First-principles data

formula  space group  system  functional  electron affinity calculated with the slab's functional [eV]  IP from the functional used for the slab [eV]
Rb2TiCl4F2  C2/m, monoclinic  (110) slab  r2SCAN+rVV10  4.59  7.03